Simulation summary

crystal & symmetry & system & method & r2SCAN rms vibrational amplitude of Ni per Cartesian direction at 298 K [angstrom] \\
\hline
CoNiBe$_{3}$ & Cmcm & element: Ni & r2SCAN, harmonic & 0.058 \\